Calculated properties

compound  symmetry  system  theory  remark  ΔE<sub>sub</sub> [eV]
CaV<sub>2</sub>O<sub>5</sub>  P2<sub>1</sub>/m  Cd<sub>V</sub>, 1 out of 8  DFT-PBEsol  doubtful: it relaxed to a cell whose proportions differ from the given one's by over 8%  3.48
ordered GaP<sub>0.875</sub>As<sub>0.125</sub>  Fmm2  Se<sub>P</sub> (site 3 of 3), 1 out of 14  hybrid DFT (HSE06)  doubtful: it includes the strain energy of another functional's geometry  1.08
AgZn<sub>2</sub>AlS<sub>4</sub>  I-42m  Ga<sub>Zn</sub>, 1 out of 8  MACE-MPA-0+D3(BJ) (machine-learned potential)  -  0.56
Ca2Ir3O8  R-3m  Ag substituting for Ca, 1 in 4  DFT (LDA)  doubtful: it includes the strain energy of another functional's geometry  6.98
Ga<sub>4</sub>NAs<sub>2</sub>Sb  I-42m  Ge<sub>N</sub>, 1 out of 4  r2SCAN+D3(BJ)-ATM  -  1.29
CaPd<sub>4</sub>Sn<sub>2</sub>  I4/mcm  Cu<sub>Pd</sub>, 1 out of 16  DFT-PBEsol  doubtful  0.67
NaAlSi  P4/nmm  Zn<sub>Si</sub>, 1 out of 8  DFT (r2SCAN)  -  0.96
ordered Sn<sub>0.4</sub>Ge<sub>0.6</sub>S<sub>0.4</sub>Se<sub>0.6</sub>  Cm  Li<sub>Ge</sub> (site 1 of 3), 1 out of 9  vdW-DF-C09  doubtful: it includes the strain energy of another functional's geometry  -1.63
Ag<sub>2</sub>ZnSnTe<sub>4</sub>  I-42m  Cd<sub>Zn</sub>, 1 out of 4  PET-MAD-S 1.6 (machine-learned potential)  -  0.01
K2NiF4-type Ca<sub>2</sub>SiO<sub>4</sub>  -  Ag<sub>Ca</sub>, 1 out of 10  rSCAN  doubtful: it includes the strain energy of another functional's geometry  7.69
MnFe<sub>4</sub>B<sub>2</sub>P  Fmmm  Se<sub>P</sub>, 1 out of 4  DFT-PBEsol  -  2.17
Hg2SiTe4  I-4  B substituting for Si, 1 in 5  MACE-MPA-0 (machine-learned potential)  -  1.08
V<sub>2</sub>TaMoS<sub>8</sub>  P-6m2  Sb<sub>S</sub> (site 4 of 4), 1 out of 24  r2SCAN+D3(BJ)  -  2.65
Ag<sub>5</sub>Sn<sub>2</sub>  P-1  Zn<sub>Ag</sub> (next to 8 Ag and 4 Sn), 1 out of 20  GAM  doubtful: it includes the strain energy of another functional's geometry  0.19
Sn4SSe7  -  Bi substituting for Se (site 7 of 7) in a sheet, 1 in 21  DFT (r2SCAN)  doubtful  1.84
Sc<sub>2</sub>Pd  Fd-3m  Mg<sub>Sc</sub> (14-fold site), 1 out of 16  r2SCAN+SOC  -  0.31